Calculated properties

## low-density a-InGaZnO<sub>4</sub> (ρ = 4.75 g/cm³), Ga atom (bonded to 4 O at 1.81 to 1.97 Å), defect-free, quenched sample 7
HSE06 on r2SCAN geometries results
remark: such values missed their lab check; a learned potential made the glass
⁷¹Ga NMR quadrupolar coupling parameter C_Q: 49.8 MHz